| Crystal | Symmetry | Method | Basal-plane ρe-ph at 300 K [micro-ohm cm] | Phonon-induced electrical resistivity in the c direction at 300 K [micro-ohm cm] | Electron-phonon coupling constant λ | Mean free path le of conduction electrons at 300 K [nm] |
|---|---|---|---|---|---|---|
| Ti₂NAs | P6₃/mmc, no. 194 | r²SCAN | 26.18 | 27.27 | 0.247 | 9.938 |
| tantalum tungsten nitride (TaWN) | P31m, no. 157 | r²SCAN | 74.63 | 42.95 | 0.732 | 2.917 |
| zinc nickel aluminum phosphide (ZnNi₄AlP) | P4/mmm, no. 123 | r²SCAN | 20.02 | 10.65 | 0.342 | 8.075 |
| intermetallic ZrCu₂Al | P6₃/mmc, no. 194 | r²SCAN | 26.15 | 24.52 | 0.276 | 7.805 |